Compound; Case; Theory; Mean static permittivity (at fixed strain); Lowest principal static permittivity (at fixed strain); Middle principal static permittivity (at fixed strain); Highest principal static permittivity (at fixed strain)
ZrO2 in the monoclinic P21/c phase with cation-site fractions of 12.5% Y and 6.25% Ti and a compensating O-site vacancy fraction of 3.12%; stress-free, Zr26Y4Ti2O62 SQS supercell, one configuration; PBEsol; 21.2; 17.1; 21.8; 24.7